With SG4, we obtain for monoclinic ordered ScSbSe1.5Te1.5 (Pm) (remark: doubtful: the cells may differ in a second way, such as a distortion that only some of them made, so their differences needn't come from the stated change) a V/N of 27 Å^3/atom.